Calculated properties

At the RPBE level, diffusion of Ar along the Σ11 (113)[1-10] symmetric tilt GB in fcc Rh (remark: the same calculation in r2SCAN missed its lab check) shows an E_segr vs the solute in its ground-state site in bulk Rh (<0 = bound) of -1.06 eV.
At the PBEsol level, lateral P transport along the coincidence interface of the (111) face of Rh with the Si-terminated (111) face of 3C-SiC (matched at 4:3 surface cells, rotated by 30°, SiC strained by 0.7% and 0.7%) (remark: the same calculation in r2SCAN missed its lab check; an idealized interface) shows an E_segr vs the solute in its ground-state site in bulk Rh (<0 = bound) of -0.40 eV.